{"formula": "β-ZrF4 (100) surface", "case": "reaction Zr* + 4 F* + H2O(g) → Zr vacancy + ZrF3(OH)(g) + HF(g) at a top Zr atom (originally bonded to 6 F), A = 1.54 nm² per surface cell", "xc": "rev-vdW-DF2//r2SCAN+rVV10", "remark": "r2SCAN+rVV10 missed its lab check on which materials etch", "total reaction energy per atom removed [eV]": 3.07}
{"formula": "fluorinated m-ZrO2(-111) with 18.0 F/nm²", "case": "reaction Zr* + 4 F* + 2 CO(g) → Zr vacancy + ZrF4(CO)2(g) at a top Zr atom (originally bonded to 6 F; already out on the surface, 6.4 Å from its lattice site), for a reconstructed variant of the surface, lateral cell area 1.33 nm²", "xc": "HSE06-D3(BJ)//r2SCAN+rVV10", "remark": "not checked against measurements; the surface has many rebuilt forms, and lower ones may exist; the surface is metastable, as it has a lower form", "total reaction energy per atom removed [eV]": 1.93}
{"formula": "periodic bulk crystal of SrF2", "sg": "Fm-3m", "case": "etch reaction SrF2(s) + 2 HNMe2(g) → Sr(NMe2)2(g) + 2 HF(g)", "xc": "HSE06-D3(BJ)//r2SCAN+rVV10", "remark": "only r2SCAN+rVV10 has a lab check's verdict", "total reaction energy per atom removed [eV]": 7.85}
{"formula": "MnCl2(10-14)", "case": "reaction Mn* + 2 Cl* + PEt3(g) → Mn vacancy + MnCl2(PEt3)(g) at a top Mn atom (originally bonded to 5 Cl), 1.58 nm² cell", "xc": "r2SCAN+rVV10", "remark": "not checked against measurements", "total reaction energy per atom removed [eV]": 1.54}
{"formula": "LaCl3 (10-10) surface", "case": "reaction La* + 3 Cl* + CH3SH(g) → La vacancy + LaCl2(SCH3)(g) + HCl(g) at a top La atom (originally bonded to 8 Cl), A = 1.96 nm² per surface cell", "xc": "r2SCAN+rVV10", "remark": "this method missed its lab check on which materials etch", "total reaction energy per atom removed [eV]": 5.79}
{"formula": "bixbyite-structure Y2O3(111) fluorinated to 3.1 F per nm²", "case": "reaction Y* + 3 F* + 3 SiI4(g) → Y vacancy + YI3(g) + 3 SiFI3(g) at a top Y atom (originally bonded to 3 O and 3 F), A = 1.94 nm² per surface cell", "xc": "HSE06-D3(BJ)//r2SCAN+rVV10", "remark": "r2SCAN+rVV10 missed its lab check on which materials etch", "total reaction energy per atom removed [eV]": 7.39}
{"formula": "CrF3(01-12) at its fivefold site", "case": "reaction Cr* + 3 F* + 3 SiCl4(g) → Cr vacancy + CrCl3(g) + 3 SiFCl3(g) at a top Cr atom (originally bonded to 5 F), 1.27 nm² cell", "xc": "rev-vdW-DF2//r2SCAN+rVV10", "remark": "r2SCAN+rVV10 missed its lab check on which materials etch; includes a rearrangement of the surface; its electronic state is in doubt", "total reaction energy per atom removed [eV]": 3.10}
{"formula": "periodic bulk crystal of CoCl2", "sg": "R-3m", "case": "etch reaction CoCl2(s) + 2 HNMe2(g) → Co(NMe2)2(g) + 2 HCl(g)", "xc": "ωB97M-V//r2SCAN+rVV10", "remark": "only r2SCAN+rVV10 has a lab check's verdict", "total reaction energy per atom removed [eV]": 4.80}
{"formula": "HfF4(-111)", "case": "reaction Hf* + 4 F* + 2 Sn(acac)2(g) → Hf vacancy + HfF2(acac)2(g) + 2 SnF(acac)(g) at a top Hf atom (originally bonded to 6 F), 1.78 nm² cell", "xc": "HSE06-D3(BJ)//r2SCAN+rVV10", "remark": "r2SCAN+rVV10 missed its lab check on which materials etch", "total reaction energy per atom removed [eV]": 1.78}
{"formula": "fivefold site on the (01-12) surface of GaF3", "case": "reaction Ga* + 3 F* + H2O(g) → Ga vacancy + GaF2(OH)(g) + HF(g) at a top Ga atom (originally bonded to 5 F), A = 2.01 nm² per surface cell", "xc": "RPBE//r2SCAN+rVV10", "remark": "r2SCAN+rVV10 missed its lab check on which materials etch", "total reaction energy per atom removed [eV]": 2.46}
{"formula": "fluorinated α-Al2O3(0001) with 10.2 F/nm²", "case": "reaction Al* + 3 F* + 3 Hdmae(g) → Al vacancy + Al(dmae)3(g) + 3 HF(g) (dmae = 2-dimethylaminoethoxide) at a top Al atom (originally bonded to 3 F and 3 O), for a reconstructed variant of the surface, lateral cell area 1.37 nm²", "xc": "ωB97M-V//r2SCAN+rVV10", "remark": "r2SCAN+rVV10 missed its lab check on which materials etch; the surface has many rebuilt forms, and lower ones may exist", "total reaction energy per atom removed [eV]": 4.35}
{"formula": "periodic bulk crystal of Cu2O", "sg": "Pn-3m", "case": "etch reaction 1/2 Cu2O(s) + HCl(g) + 2 CO(g) → CuCl(CO)2(g) + 0.5 H2O(g)", "xc": "HSE06-D3(BJ)//r2SCAN+rVV10", "remark": "only r2SCAN+rVV10 has a lab check's verdict", "total reaction energy per atom removed [eV]": -0.58}
{"formula": "bulk ZnF2", "sg": "P42/mnm", "case": "etch reaction ZnF2(s) + CH3CN(g) → ZnF2(CH3CN)(g)", "xc": "RPBE//r2SCAN+rVV10", "remark": "only r2SCAN+rVV10 has a lab check's verdict", "total reaction energy per atom removed [eV]": 0.88}
{"formula": "α-AlF3(01-12), five-coordinated site", "case": "reaction Al* + 3 F* + iPrOH(g) → Al vacancy + AlF2(OiPr)(g) + HF(g) at a top Al atom (originally bonded to 5 F), A = 1.92 nm² per surface cell", "xc": "RPBE//r2SCAN+rVV10", "remark": "r2SCAN+rVV10 missed its lab check on which materials etch", "total reaction energy per atom removed [eV]": 3.77}
{"formula": "periodic bulk crystal of InF3", "sg": "R-3c", "case": "etch reaction InF3(s) + CH3CN(g) → InF3(CH3CN)(g)", "xc": "rev-vdW-DF2//r2SCAN+rVV10", "remark": "only r2SCAN+rVV10 has a lab check's verdict", "total reaction energy per atom removed [eV]": 1.90}
{"formula": "fluorinated (110) surface of rutile SnO2 bearing 9.3 F atoms per nm²", "case": "reaction Sn* + 4 F* + 2 NH3(g) → Sn vacancy + SnF2(NH2)2(g) + 2 HF(g) at a top Sn atom (originally bonded to 5 O and 1 F), A = 1.29 nm² per surface cell", "xc": "ωB97M-V//r2SCAN+rVV10", "remark": "r2SCAN+rVV10 missed its lab check on which materials etch; sensitive to the slab's thickness", "total reaction energy per atom removed [eV]": 6.66}
{"formula": "periodic bulk crystal of FeF3", "sg": "R-3c", "case": "etch reaction FeF3(s) + 3 Hhfac(g) → Fe(hfac)3(g) + 3 HF(g)", "xc": "rev-vdW-DF2//r2SCAN+rVV10", "remark": "only r2SCAN+rVV10 has a lab check's verdict; another spin state is close in energy", "total reaction energy per atom removed [eV]": 1.01}
{"formula": "fivefold site on the (100) surface of ScF3", "case": "reaction Sc* + 3 F* + 2 HI(g) → Sc vacancy + ScFI2(g) + 2 HF(g) at a top Sc atom (originally bonded to 5 F), A = 1.62 nm² per surface cell", "xc": "rev-vdW-DF2//r2SCAN+rVV10", "remark": "r2SCAN+rVV10 missed its lab check on which materials etch; includes a rearrangement of the surface; the vacancy's form may be peculiar to r2SCAN+rVV10", "total reaction energy per atom removed [eV]": 5.58}
{"formula": "periodic bulk crystal of CuCl2", "sg": "C2/m", "case": "etch reaction CuCl2(s) + 2 CF3COOH(g) → Cu(CF3COO)2(g) + 2 HCl(g)", "xc": "HSE06-D3(BJ)//r2SCAN+rVV10", "remark": "only r2SCAN+rVV10 has a lab check's verdict", "total reaction energy per atom removed [eV]": 2.36}